DFT results

Q: What does GGA-PBE give for a 2D slab of LuNbSe6?
A: The density of states within about 0.2 eV of the Fermi level is 0.313 states/eV per atom.

Task: estimate the optB86b-vdW result for PbHg3SeTe3 (P4/mmm) (remark: doubtful).
Answer: density of states within about 0.2 eV of the Fermi level 0.470 states/eV per atom

Task: estimate the DFT-LDA result for Co2ZrSi2 (I4/mmm) (-1.5% uniaxial strain along [110]).
Answer: density of states within about 0.2 eV of the Fermi level 0.481 states/eV per atom, energy relative to the unstrained cell 3.035 meV/atom and uniaxial stress, positive in tension -5.434 GPa

Q: What does r²SCAN give for TiVSiGe (Pm)?
A: The density of states within about 0.2 eV of the Fermi level is 0.583 states/eV per atom and the mean Fermi velocity is 3.748 10⁵ m/s.